Simulation summary

| crystal | space group | case | method | work function [eV] |
|---|---|---|---|---|
| SeTi$_{3}$(010) surface | Cmcm, #63 | 9.4 Å slab | HSE06 hybrid DFT | 3.7 |
| TiZn$_{3}$(0001) surface | P6$_{3}$/mmc, #194 | 4.3 Å slab | MS0 | 4.4 |